We ran r2SCAN on the (332) surface of Zr2Si (I4/mcm) and found that its workfunction is 3.9 eV.
We ran r2SCAN on the (20-23) surface of MnGe (P63/mmc) and found that its workfunction is 4.5 eV.
We ran r2SCAN on the (110) surface of YMgCo2Ni2 (Imm2) and found that its workfunction is 4.0 eV.
When the (210) surface of Ti10OsSb5 (I422) is calculated with r2SCAN, the workfunction is 4.1 eV.
We ran r2SCAN on the (010) Ti3Ru surface (No. 71) and found that its workfunction is 4.5 eV.
We ran r2SCAN on the (112) Zr9S2 surface (No. 141) and found that its workfunction is 3.6 eV.